Crystal	Symmetry	measured	Functional	Remark	Formation enthalpy [eV per atom]
GaAl3N3P	Cm	-	HSE06	-	-0.82
TaSiC2	P63mc	-	MS-PBEl	-	0.13
AuCa2O2Br	R-3m	-	SevenNet-0 (machine-learned potential)	-	-2.08
AlHf2N3	Immm	-	BEEF-vdW	-	-1.35
AgHg2AlO4	I-42m	-	PBEsol	-	-1.01
Pt3Cd	Pm-3m	-	PET-MAD-S 1.6 (machine-learned potential)	-	-0.24
AuK3Se2	R-3c	-	WC	doubtful: it includes the strain energy of another functional's geometry	-0.94
hexagonal HfB2	-	formation enthalpy = -80 kcal/mol (298 K)	r2SCAN	-	-1.07
GaTlFr2Cl6	Fm-3m	-	PBEsol	-	-1.49
Tl3SO4F	P-43m	-	SevenNet-l3i5 (machine-learned potential)	-	-1.37
IrV3Zr2	R-3m	-	HSE06	doubtful: it includes the strain energy of another functional's geometry	-0.52
Hf2ZrTaSi2	Fmm2	-	PBEsol	-	-0.76